hexagonal Pd3InSn2 (P-6m2) (P = 1 GPa) was studied in DFT (PBEsol), where its atomic volume equals 19.9 A^3/atom.